Computed values

PET-OMat-S (machine-learned potential) run on orthorhombic Hg₂Sn₂S₃Te (space group No. 47) (remark: without LO-TO splitting) finished: highest zone-center phonon frequency = 202 cm-1
LDA run on trigonal TaWS₃Se (space group No. 156) finished: density of states within about 0.2 eV of the Fermi level = 0.400 states/eV per atom
PBE+U run on hexagonal Co₂In₂O₅ (space group No. 194) finished: volume = 13.4 Å³/atom
GW (G₀W₀@LDA) run on hexagonal CsBr (space group No. 194) finished: calculated band gap = 6.61 eV; vs expt.: CsBr (Pm-3m): band gap 7.3 eV
PBE run on rhombohedral Mn₃Co₂O₅ (space group No. 166), under biaxial strain of -2.25% in the (11-20) plane finished: net magnetic moment = 1.82 μB/atom
r²SCAN run on tetragonal Ba₂ZrTiO₆ (space group No. 123) (remark: doubtful) finished: hole mass (harmonic mean over directions) = 1.360 m_e
r²SCAN run on rhombohedral Sc₂GaAl₂N₅ (space group No. 166), constrained to the Sc₂InAl₂N₅ lattice finished: hole mass (harmonic mean over directions) = 0.613 m_e
PBE run on orthorhombic BeMg₂O₃ (space group No. 44) finished: volume = 10.3 Å³/atom
rigid-ion Morse (force field) run on trigonal MgZn₃O₄ (space group No. 156), ε_[0001] = +1%, uniaxial finished: volume = 11.8 Å³/atom
PBEsol run on Ga4N3As (space group Pmm2) finished: density of states within about 0.2 eV of the Fermi level = 0.092 states/eV per atom
optB88-vdW run on hexagonal CrSi₂, at 3 gigapascals finished: calculated band gap = 0.42 eV; vs expt.: CrSi2 (C40, P6222) at ambient pressure: band gap 0.35 eV (single crystal)
LDA run on luzonite-type In₃GaAs₄ (space group No. 215), uniaxial [110] strain of -4.5%, laterally clamped finished: energy relative to the unstrained cell = 18.69 meV/atom, uniaxial stress, positive in tension = -5.326 GPa
r²SCAN run on rhombohedral In₄NPAs₂ (space group No. 160) finished: volume = 24.4 Å³/atom
PBEsol run on AlB2-type ScB2 (space group P6/mmm), -1% uniaxial strain along [11-20] finished: lattice constant c = 3.490 Å, density = 3.778 g/cm³, mean distance to the nearest neighbour = 2.028 Å, shortest distance from Sc to its first shell of neighbours = 2.501 Å, longest distance from Sc to its first shell of neighbours = 2.511 Å, mean transverse strain = 0.112 %; vs expt.: unstrained ScB2 (P6/mmm): density 3.65 g/cm³; unstrained ScB2 (hexagonal, P6/mmm): a = 3.146, c = 3.518 Å
r²SCAN run on Nb3Ga (space group Pm-3m) finished: formation energy = -0.18 eV/atom
r²SCAN run on hexagonal Mn₃Co₃AsP₂ (space group No. 189), applied [1-100]–[11-20] shear of +6.75% finished: density of states at the Fermi level = 0.384 states/eV per atom, spin polarisation near the Fermi level = -38.26 %, largest spin moment on one atom = 3.364 μB
PBEsol run on tetragonal Cu₂CdSiSe₄ (space group No. 82), ε_[001] = +1.5%, uniaxial finished: lattice constant a = 5.574 Å, lattice constant c = 11.41 Å, density = 5.466 g/cm³, mean distance to the nearest neighbour = 2.381 Å, shortest distance from Cu to its first shell of neighbours = 2.388 Å, longest distance from Cu to its first shell of neighbours = 2.420 Å
MACE-MPA-0 (machine-learned potential) run on rhombohedral PtNi₃Si₈ (space group No. 166) finished: lowest optical phonon at the zone centre (negative if imaginary) = 27.33 cm⁻¹
r2SCAN+D3(BJ) run on trigonal SnPtSe₄ (space group No. 156) finished: volume = 24.1 Å³/atom
PBE+U run on hexagonal Ba₃SrV₂O₉ (space group No. 194) finished: largest spin moment on one atom = 0.000 μB
PBE run on orthorhombic PbCd₄Se₅ (space group No. 44) finished: volume = 31.8 Å³/atom
PBE0@PBE run on orthorhombic Ga₃AlP₄ (space group No. 38), under biaxial strain of -1% in the (001) plane finished: calculated smallest direct gap = 3.071 eV
PBE run on WVGe2 (space group Pmm2) finished: formation energy = 0.04 eV/atom
PBEsol run on tetragonal BaO2 (space group I4/mmm), +3% uniaxial strain along [110], other dimensions held finished: mean electron effective mass = 0.55 m_e